Computed values

crystal	symmetry	system	functional	remark	result
Zn3RuCa2	R-3m, #166	-	HSE06 hybrid DFT	-	electronic density of states near the Fermi level (within about 0.4 eV) 0.394 states/eV per atom
NiSrTeO6	P312, #149	(11-20) surface plane, 7.5 Å slab	SCAN+rVV10	doubtful: the cells may be in different spin or electronic states, so their differences needn't come from the stated change	EA 5.87 eV
H2Cd2O3	-	two-dimensional (2D) nanosheet	HSE06 hybrid DFT	-	EA 2.18 eV
Au6Pd2Cr	C2/m, #12	(100) surface plane, 11.5 Å slab	DFT-LDA	not the ground state; doubtful: it includes the strain energy of another functional's geometry	surface energy γ 1.77 J m⁻²
Ti3Mo2Si3C8	P3m1	-	OFR2	-	electronic density of states near the Fermi level (within about 0.4 eV) 0.342 states/eV per atom
NbHf6C4N3	Cm, #8	-	HSE06 hybrid DFT	-	electronic density of states near the Fermi level (within about 0.4 eV) 0.175 states/eV per atom
InIr4Ca2Ge3	C222, #21	Pt_Ir defect (site 1 of 3), 1-in-12 replacement	GGA-PBEsol	-	electronic density of states near the Fermi level (within about 0.4 eV) 0.436 states/eV per atom
TiVMoCo	P4mm	-	r²SCAN+rVV10	-	electronic density of states near the Fermi level (within about 0.4 eV) 0.918 states/eV per atom
rhombohedral AlBiO3	-	Pd_Al defect, 1-in-8 replacement	GGA-PBEsol	-	net magnetic moment of the simulation cell (spin only) 1 μB; maximum spin magnetic moment on a single atom 0.548 μB
TiZrTe3	P2_1/m, #11	-	PET-MAD-S 1.6 (machine-learned potential)	-	formation enthalpy -0.97 eV atom⁻¹
YMg5	P4/mmm, #123	(101) surface plane, 16.7 Å slab	HISS	-	calculated energy gap 0.00 eV
ordered Mg0.5Zn0.5S	Pnma, #62	(001) surface plane, 13.7 Å slab	r²SCAN+D3(BJ)-ATM	-	EA 3.05 eV
CuInLaTlCl6	R3, #146	-	GGA-PBEsol	-	theoretical density 4.330 g/cc; mean distance to the closest neighbouring atom 2.646 Å; a-axis lattice constant 7.330 Å; average nearest-neighbor distance around In (CN = 6) 3.072 Å; average nearest-neighbor distance around Cu (CN = 6) 2.540 Å
InGa3Se3S	-	neutral Ga-on-In antisite in a sheet, 32-atom cell	BLYP	-	EA 3.81 eV
Zn2MnO3	Cc, #9	-	WC	-	calculated HOMO-LUMO energy gap ΔEHL 0.028 eV
Mo2W3Ta2	C2/m, #12	-	r²SCAN+SOC	-	electronic density of states near the Fermi level (within about 0.4 eV) 0.454 states/eV per atom
ZnRhHf2	P4/mmm, #123	(110) surface plane, 11.6 Å slab	r²SCAN+rVV10+SOC	doubtful: it includes the strain energy of another functional's geometry	surface energy γ 2.07 J m⁻²
rock-salt yttrium monoselenide	-	(001) surface plane, 14.2 Å slab	r2SCAN meta-GGA	-	WF 2.77 eV
nickel monosilicide	Pmmn, #59	(110) surface plane, 8.8 Å slab	r2SCAN meta-GGA	-	electronic density of states near the Fermi level (within about 0.2 eV) 0.236 states/eV per atom
Ca7Sn2GeN2	Cmmm	neutral Sn-on-Ca antisite (site 1 of 4), 24-atom cell	optB86b-vdW	-	electronic density of states near the Fermi level (within about 0.4 eV) 0.232 states/eV per atom
Sn2Ge2AsO7	Cm, #8	middle pair	GGA-PBEsol	-	pair interaction energy E_int (negative values indicate attraction) -2.276 eV
MoW2Ta3	P4/mmm, #123	(110) surface plane, 4.5 Å slab	vdW-DF-cx	-	electronic density of states near the Fermi level (within about 0.2 eV) 1.311 states/eV per atom
Pd2CrO6	-	V_O⁰ defect (next to 1 Cr and 2 Pd) in a sheet, pure-element reservoirs, 27-atom supercell	HSE06 hybrid DFT	doubtful: it includes the strain energy of another functional's geometry	E_form 1.67 eV
ordered In0.75Ga0.25Te0.25Se0.5S0.25	P2/m, #10	-	rev-vdW-DF2	-	ΔE_mix vs. P2/m Ga4TeSe2S and P2/m In4TeSe2S 25.11 meV/atom